First-principles data

RPBE run on O vacancy near the interface of SiO2 on the polar faces of 4H-SiC, 5.2 Å into the amorphous SiO2 from interface 1, the Si face, (0001), of 4H-SiC against SiO2, total charge 0, reaction: Si-Si + NH3 → Si-NH2 + H-Si (remark: one path at one site in one model; an end point may not be fully relaxed; the path dips below its start; the reactants have a lower arrangement; not checked against measurements) finished: energy of the initial state relative to the neutral site alone and NH3 in the gas = 0.72 eV